Computed values

Within DFT-HSE06, Sn3GeO8 (space group Pmmm) is found to have a theoretical VBM–CBM gap of 2.72 eV. Within r2SCAN+D3(BJ), Sn2Y2Cu2As3P (space group Cm) is found to have a cell volume per atom of 22.3 Å³/atom. Within DFT-HSE06, Mg₅Y₃ (space group #139) is found to have a mean density of states in a window of roughly ±0.2 eV centred on EF of 0.518 states/eV per atom. La₃SbBiAs (space group #15) was studied in DFT-PBEsol, where its mean density of states in a window of roughly ±0.4 eV centred on EF equals 0.219 states/eV per atom.